HSE run on Si2ON2 (space group Cmc21), interstitial Ta finished: distance from the Ta atom to its nearest neighbour, O (charge +4) = 2.04 Å, distance from the Ta atom to its nearest neighbour, O (charge +3) = 2.09 Å, distance from the Ta atom to its nearest neighbour, O (charge +2) = 2.20 Å, distance from the Ta atom to its nearest neighbour, O (charge +1) = 2.25 Å, distance from the Ta atom to its nearest neighbour, N (charge 0) = 2.26 Å, distance from the Ta atom to its nearest neighbour, N (charge -1) = 2.20 Å
HSE run on tetragonal hafnium oxide, substitutional Ta on the Hf site (remark: this charge state isn't settled) finished: distance from the Ta atom to its nearest neighbour, O (charge -3) = 2.09 Å, displacement of the Ta atom from the lattice site (charge -3) = 0.50 Å
r²SCAN run on trigonal yttrium oxyfluoride, substitutional Ta on the Y site finished: distance from the Ta atom to its nearest neighbour, O (charge -3) = 1.97 Å, displacement of the Ta atom from the lattice site (charge -3) = 0.72 Å
r²SCAN run on cubic yttrium oxide, substitutional Ta on the Y site, substitutional on Wyckoff letter d (multiplicity 24), surrounded by 6 oxygen atoms averaging 2.28 Å away finished: distance from the Ta atom to its nearest neighbour, O (charge 0) = 1.97 Å, displacement of the Ta atom from the lattice site (charge 0) = 0.54 Å, distance from the Ta atom to its nearest neighbour, O (charge -1) = 1.97 Å, displacement of the Ta atom from the lattice site (charge -1) = 0.63 Å
DD-RSH-CAM run on α-alumina (space group #167), Ta interstitial (remark: the guest may have taken a host atom's site) finished: distance from the Ta atom to its nearest neighbour, O (charge +5) = 1.84 Å, distance from the Ta atom to its nearest neighbour, O (charge +4) = 1.86 Å
HSE run on HZO (space group #4), substitutional Ta on the Hf site, ordered alloy finished: distance from the Ta atom to its nearest neighbour, O (charge -2) = 2.05 Å, displacement of the Ta atom from the lattice site (charge -2) = 0.49 Å, distance from the Ta atom to its nearest neighbour, O (charge -3) = 1.97 Å, displacement of the Ta atom from the lattice site (charge -3) = 0.60 Å
r²SCAN run on alpha-tellurium dioxide (space group #92), Ta interstitial (remark: this charge state isn't settled) finished: distance from the Ta atom to its nearest neighbour, O (charge +5) = 1.86 Å, distance from the Ta atom to its nearest neighbour, O (charge +3) = 1.83 Å, distance from the Ta atom to its nearest neighbour, O (charge +1) = 1.94 Å
HSE run on rhombohedral lithium niobate (space group #161), substitutional Ta on the Nb site finished: distance from the Ta atom to its nearest neighbour, O (charge +4) = 1.82 Å, displacement of the Ta atom from the lattice site (charge +4) = 0.23 Å, distance from the Ta atom to its nearest neighbour, O (charge 0) = 1.89 Å, displacement of the Ta atom from the lattice site (charge 0) = 0.03 Å
r²SCAN run on cuprous oxide (space group #224), substitutional Ta on the Cu site finished: distance from the Ta atom to its nearest neighbour, O (charge +3) = 1.91 Å, displacement of the Ta atom from the lattice site (charge +3) = 1.02 Å, distance from the Ta atom to its nearest neighbour, O (charge 0) = 1.84 Å, displacement of the Ta atom from the lattice site (charge 0) = 0.69 Å, distance from the Ta atom to its nearest neighbour, O (charge -1) = 1.80 Å, displacement of the Ta atom from the lattice site (charge -1) = 0.49 Å
DD-RSH-CAM run on rutile GeO2 (space group P42/mnm), Ta on Ge's site finished: distance from the Ta atom to its nearest neighbour, O (charge +1) = 1.95 Å, displacement of the Ta atom from the lattice site (charge +1) = 0.00 Å, distance from the Ta atom to its nearest neighbour, O (charge 0) = 1.99 Å, displacement of the Ta atom from the lattice site (charge 0) = 0.00 Å
r²SCAN run on hexagonal lanthanum oxide, Ta interstitial finished: distance from the Ta atom to its nearest neighbour, O (charge +5) = 1.98 Å, distance from the Ta atom to its nearest neighbour, O (charge +3) = 2.18 Å, distance from the Ta atom to its nearest neighbour, O (charge +1) = 2.24 Å
HSE run on bixbyite indium oxide (space group #206), substitutional Ta on the In site, substitutional on Wyckoff letter d (multiplicity 24), surrounded by 6 oxygen atoms averaging 2.19 Å away finished: distance from the Ta atom to its nearest neighbour, O (charge +2) = 1.95 Å, displacement of the Ta atom from the lattice site (charge +2) = 0.02 Å